DFT results

NaCl-type gadolinium monosulfide, (110) surface, slab thickness = 9.8 Å | r²SCAN (remark: not the ground state; doubtful: it includes the strain energy of another functional's geometry) | surface formation energy: 1.11 J/m2
HgCd2S2Se [#156] | HSE06 | theoretical energy gap: 0.85 eV
CuIr [P4/mmm] | LDA | mean density of states in a window of roughly ±0.4 eV centred on EF: 1.290 states/eV per atom | alloy formation energy referenced to the Fm-3m phases of iridium and copper: 282.1 meV atom⁻¹
BaMn2Sb2 [#139] | PBEsol (remark: not the ground state) | average volume per atom: 24.6 Å^3/atom
HfSiC2 [R3m], (11-20) surface, 8.2 Å film | PBEsol | valence band maximum below the vacuum level: 3.84 eV
Na3SbSeS3 [#160], point defect Sn_Sb, 1 out of 4 | PBE | ΔE_sub: 0.34 eV
Na3AlGeSe [#9], neutral point defect V_Na (6-fold site), 24-atom supercell | PBEsol | net spin magnetic moment per cell: 1 μB | largest local spin magnetic moment μ_spin: 0.081 μB
HfO2 [Pca21], (100) surface, 10.4 Å film | AM05 | valence band maximum below the vacuum level: 6.98 eV
ZrGeSi [#43] | PET-OMat-S (machine-learned potential) | E_f: -0.55 eV per atom
MgCd2ZnO4 [#156] | HSE06@PBE | theoretical largest energy gap near the Fermi level: 1.547 eV | theoretical energy gap between occupied and unoccupied states: 1.547 eV
ScHfCN [R3m] | PBE | unit cell dimension a: 3.250 Å | length of lattice vector c: 15.95 Å
SnSb2Te4 [#166], two-dimensional (2D) nanosheet, 2-layer-thick film | LDA | CBM depth below vacuum: 4.51 eV